With RPBE-D3(0) on r2SCAN+rVV10 geometries, we obtain for one O atom interacting with a free-standing 1H-MoS$_{2}$ monolayer containing one V_S on its top face (remark: barely checked against measurements) a binding energy (at its deepest site, against the free atom, positive if bound) of 6.70 eV, an energy relative to ½ O2 (at its deepest site) of -3.82 eV and an energy relative to an adatom on the pristine sheet (at its deepest site) of -3.29 eV.

Calculations on the reaction chd* → cyclo[CH2CHCHCHCHCH]* + H* on Ru(0001) precovered with 3.1 Me-amd per nm² (1.59 nm² cell, Me-amd: N,N'-dimethylacetamidinate, chd: 1,3-cyclohexadiene) with harmonic transition-state theory on rev-vdW-DF2 (remark: this method missed its lab check on clean surfaces' barriers; any barrier to entering the layer is left out; may be too fast, as any rise to the separated fragments isn't counted) yield a log10 of the reaction probability per collision from the gas (300 °C, if the layer doesn't block it) of -6.9.

Calculations on a Si dangling bond (backed by three Si, a centre of the Pb family) near the interface of SiO$_{2}$ on pseudomorphic Si$_{0.75}$Ge$_{0.25}$(110) with the in-plane lattice constant of Si (0.7 Å into the Si0.75Ge0.25 from interface 2, total charge 0, reaction: Si-H + H2O → Si-OH + H2) with r2SCAN+rVV10 (remark: one path at one site in one model; the bonds that change differ from those named; the reactants have a lower arrangement; not checked against measurements) yield an energy of the initial state relative to the neutral passivated site alone and H2O in the gas of 0.27 eV.

With ωB97M-V//ωB97X-D3(BJ), we obtain for the encounter complex for gas-phase conversion of Nb(CH$_{3}$O)$_{5}$ and Zn(C$_{2}$H$_{5}$)$_{2}$ into Nb(C$_{2}$H$_{5}$)(CH$_{3}$O)$_{4}$ and Zn(C$_{2}$H$_{5}$)(CH$_{3}$O) by ligand exchange (singlet state) (remark: not checked against measurements) an enthalpy at 298 K relative to the separated reactants of -47.0 kJ/mol.

Calculations on Co on Si's site in 3C-SiC (F-43m) (3C polytype, charge 0, spin 1/2, about Cs symmetry, nucleus: Co with 4 C at 1.93 to 1.94 Å, part of the defect and with the most spin) with PBEsol on HSE06 geometries (remark: another electronic state than HSE06's) yield a net spin on the atom (in its Voronoi cell) of 0.481 electrons.

Calculations on a free-standing 1.9 nm thick (10-10) film of Al$_{3}$Pt$_{2}$ (P$\bar{3}$m1) (conduction along [1$\bar{2}$10] at 300 K, 16 layers of atoms, each face ending in aluminum) with RPBE on rescaled r2SCAN geometries (remark: not checked against measurements) yield a ballistic conductance per width (Fermi level shifted by -0.2 eV) of 10.9 G₀/nm, a ballistic conductance per width (Fermi level shifted by -0.1 eV) of 10.2 G₀/nm, a ballistic conductance per width (Fermi level shifted by +0.1 eV) of 8.67 G₀/nm and a ballistic conductance per width (Fermi level shifted by +0.2 eV) of 9.17 G₀/nm.

Calculations on NbSi$_{2}$ (P6$_{2}$22) with r²SCAN yield a formation energy of -0.5 eV/atom. Experiment gives NbSi2 (P6222) a formation enthalpy of -138.1 kJ/mol (hexagonal, 298 K).

Calculations on diffusive transport of titanium along the Cu(111)/TiN(111) coincidence interface (TiN terminated by N) (4:3 coincidence cell, rotation angle 30°, TiN strained by -2.4% and -2.4%) with RPBE (remark: the same calculation in r2SCAN missed its lab check; an idealized interface) yield an energy of the substitutional Ti above the most stable state of Ti there of 0.11 eV and an energy of the pair of substitutional Ti and a vacancy on Cu sites above the most stable state of Ti there of 0.00 eV.

With r²SCAN, we obtain for He migration by the interstitial mechanism in WSi2 (I4/mmm) (at the highest saddle for diffusion within the (001) plane, He next to 2 Si) (remark: rough, from a coarse k-mesh) a relaxation volume of 8.8 Å³.

Calculations on a C atom (bonded to H, O and 2 C) of intact adsorbed iPrOH on clean Cu$_{2}$O(111) surface (surface concentration Γ = 0.81 nm⁻²) with r2SCAN+rVV10 (remark: another termination may be more stable; the surface is metastable, as it has a lower form; includes a rearrangement of the slab) yield a bond length C-H of 1.10 Å, a bond length C-O of 1.46 Å, a bond length C-C of 1.51 Å and a height above the adsorbate-free surface's top heavy atom of 2.4 Å.

With r2SCAN on r2SCAN+rVV10 geometries, we obtain for a Br atom (bonded to Ti, and to Ti of the surface; one of 4 alike) of intact adsorbed TiBr4 on clean TiN(100) surface (surface concentration Γ = 0.86 nm⁻²) a Bader charge of Br (ground state) of -0.64 e, a Bader charge of Br (with the core hole, counting its charge) of -0.03 e and an adsorbate's gain of Bader electrons with the core hole (which overstates the charge transfer) of 0.64.

With PBEsol ΔSCF on r2SCAN+rVV10 geometries, we obtain for a surface W atom (bonded to H and 10 W, and to 2 C of the adsorbate; 0.1 Å above the adsorbate-free surface's top heavy atom) beside the adsorbed product of the step Et* → CH2=CH2* + H* (earlier: Et is adsorbed alone) on bare W(110) (coverage 0.88 per nm²) (remark: its lab check passed, but had no case like this; the product may have lower forms) a core-level W 4f7/2 binding energy (from the Fermi level, calibrated to one measured line) of 31.38 eV and a core-level W 4f7/2 binding-energy shift (relative to the substrate's own line) of -0.01 eV.

With r²SCAN, we obtain for O-vacancy defect near the interface of an amorphous ZrO$_{2}$ film on amorphous SiO$_{2}$ (d = 5.6 Å from interface 2 into a-SiO$_{2}$, local coordination 2 × Si, E$_{F}$ = E$_{V}$ (a-ZrO$_{2}$), μ ref. O$_{2}$ molecule) (remark: one site in one model; not checked against measurements) a formation energy (charge 0) of 5.00 eV.

With binary-encounter-Bethe (BEB) theory on G0W0 levels//ωB97X-D3(BJ), we obtain for gaseous SiH2(NMe3) (name: dihydrido(trimethylamine)silicon) (remark: not checked against measurements) an electron energy at the peak of the ionization cross section of 65 eV.

Calculations on a single Nb adatom on Ti(0001) (unreacted with the surface) with GGA-PBEsol (remark: the same calculation in r2SCAN+rVV10 missed its lab check; the program warned about an electronic state; the slab's magnetism may be an artefact) yield a binding energy against the free atom (positive if bound) of 6.11 eV.

Calculations on a Cl atom (bonded to Hf of the surface) of reacted SiH3Cl (split into SiH3 (on O) and Cl (on Hf)) on a-HfO$_{2}$ (6.7 OH/nm²) (surface concentration Γ = 0.84 nm⁻²) with r2SCAN+rVV10 (remark: one small patch, and a learned potential made the glass; other products may be lower) yield a bond length Cl-Hf (to the surface) of 2.53 Å and a height above the adsorbate-free surface's top heavy atom of 0.8 Å.

Calculations on layered hexagonal AlN (layers constrained to be planar) doped with 18.8% Be on the cation sublattice and charge-compensated by 6.25% vacancies on the N sublattice (zero pressure, one Al$_{39}$Be$_{9}$N$_{45}$ SQS) with GGA-PBEsol (remark: not checked against measurements) yield a lattice constant a of 3.276 Å and a lattice constant c of 4.083 Å.

With ωB97M-V/C-PCM//B3LYP-D4, we obtain for the aqueous oxidation of the Si-Si bond of Si(OH)3-SiH2CH3 (a cluster model of carbon-doped silicon) by peracetic acid (reactants plus 3 explicit H2O, etchant conc. 1 M, multistep oxidative route) (remark: this method missed its lab check; the change with temperature is unreliable) a log10 of the Eyring rate per bond in s⁻¹ (80 °C, 1 mol/L of etchant) of -0.4.

With harmonic transition-state theory on RPBE//rev-vdW-DF2, we obtain for the reaction Rh(cod)(Cp)* → Rh(Cp)* + cod* on Rh(111) precovered with 7.6 O per nm² (1.57 nm² cell, cod: 1,5-cyclooctadiene) (remark: the layer has a lower arrangement that the search missed; the saddle has no imaginary mode on a rigid slab; the search may have missed a lower arrangement of the layer; DFT didn't follow the whole path; may be too fast, as any rise to the separated fragments isn't counted) a log10 of the reaction probability per collision from the gas (300 °C, if the layer doesn't block it) of -29.9.

Calculations on the reaction AlCl3(g) → AlCl2* + Cl* (dissociative adsorption; AlCl2 goes to the N atom and Cl to the Ga atom) at two top atoms that face each other across a trough (bare Ga and bare N) on bare GaN(10$\bar{1}$0) surface (slab model with a 1.32 nm² lateral cell) with RPBE//r2SCAN+rVV10 (remark: r2SCAN+rVV10 missed its lab check on barriers) yield an activation barrier (from the adsorbed state) of 0.19 eV, a transition-state energy (relative to the separated reactants) of -1.82 eV and a reverse barrier (from an intermediate) of 0.14 eV.

With r2SCAN ΔSCF on r2SCAN+rVV10 geometries, we obtain for an N atom (in C8H25HfN4; bonded to H, 2 C and Hf) of reacted Hf(NMe2)4 (turned into C8H25HfN4 (with H from the slab, on O)) on dimerized (100) face of Si$_{0.5}$Ge$_{0.5}$, each dimer carrying OH on its silicon atom and H on its germanium atom, with the OH groups zigzagging from side to side along the row (surface concentration Γ = 0.82 nm⁻²) (remark: not checked against measurements; one random arrangement of the alloy; other products may be lower) a core-level N 1s binding-energy shift (relative to N bonded to 2 C and Hf in gaseous Hf(NMe2)4) of 1.24 eV, an initial-state part of the N 1s shift (relative to N bonded to 2 C and Hf in gaseous Hf(NMe2)4) of 1.79 eV and a final-state (screening) part of the N 1s shift (relative to N bonded to 2 C and Hf in gaseous Hf(NMe2)4) of -0.55 eV.

With r²SCAN, we obtain for an Ir$_{i}$ center in AlV$_{2}$C (P6$_{3}$/mmc) (remark: not checked against measurements) a solution energy (against bulk Ir) of 2.32 eV.

Calculations on the third transition state in the aqueous cleavage of the Si-O bond of Si(OH)F2-OH by two HF (3 further explicit waters, etchant at 1 mol/L, its parts already together, associative path; at this point: Si-O breaks) with ωB97M-V/SMD//B3LYP-D4 yield a Si-O Wiberg bond order (bond to the leaving group) of 0.24, an intrinsic atomic orbital charge on the central Si of 2.06 e and an intrinsic atomic orbital charge on the leaving O of -0.68 e.

Calculations on an Ag$_{Si}$-H$_{i}$ pair in Si (most stable geometry for each charge state) with DD-r2SCAN yield a relaxation volume (charge -1, Fermi level at the valence band top) of 9.1 Å³, a relaxation volume (charge -1, Fermi level at the conduction band bottom) of 11.8 Å³, a slope of the formation energy with tensile biaxial strain in the (001) plane (charge -1, Fermi level at the valence band top, minimum over orientations) of -79 meV/%, a slope of the formation energy with tensile biaxial strain in the (001) plane (charge -1, Fermi level at the valence band top, maximum over orientations) of -64 meV/%, a slope of the formation energy with tensile strain under uniaxial stress along [110] (charge -1, Fermi level at the valence band top, minimum over orientations) of -82 meV/% and a slope of the formation energy with tensile strain under uniaxial stress along [110] (charge -1, Fermi level at the valence band top, maximum over orientations) of 23 meV/%.